Simulation summary

Ga5AlN6 [P3m1], P on the N site (site 2 of 6), 1 out of 24 by PET-OMAD-S (machine-learned potential) -> substitutional energy 2.62 eV
InSb [Cmcm], Zn on the In site (next to 6 Sb), 1 out of 12 by r2SCAN+SOC (remark: doubtful: it includes the strain energy of another functional's geometry) -> substitutional energy 0.62 eV
YScIn2N4 [R-3m], Ga on the Sc site, 1 out of 4 by r2SCAN+SOC (remark: doubtful: it includes the strain energy of another functional's geometry) -> substitutional energy 4.64 eV
GaAl4As3Sb2 [Cm], Pb on the Al site (next to 3 As and 1 Sb), 1 out of 12 by DFT-PBEsol -> substitutional energy 1.53 eV